Simulation summary

| compound | symmetry | case | method | remark | result |
|---|---|---|---|---|---|
| monoclinic scandium aluminum oxide ScAl3O6 | Cm | - | GGA-PBEsol | - | average volume per atom 9.6 Å³ per atom |
| monoclinic indium gallium aluminum antimonide InGa2AlSb4 | Cm | - | PET-OMat-S (machine-learned potential) | - | Voigt–Reuss–Hill shear modulus 24.15 GPa; E_Hill 60.98 GPa; νH 0.263; Vickers hardness HV from an empirical formula 3.646 GPa; longitudinal sound speed in the polycrystalline material 3.858 km s⁻¹; transverse sound velocity vt of the polycrystalline aggregate 2.189 km s⁻¹ |
| monoclinic Cl6K2Sn | - | - | HSE06@PBE | - | calculated band-gap energy 4.23 eV |
| 2H-NbSe2 | P6_3/mmc | +0.5% biaxial strain in the (0001) plane | GFN1-xTB (tight binding) | doubtful: it relaxed to a cell whose proportions differ from the given one's by over 8% | average DOS within approximately ±0.2 eV of the Fermi level 1.475 states/eV per atom; E_strain 0.452 meV per atom; mean biaxial stress (tension positive) 0.534 GPa |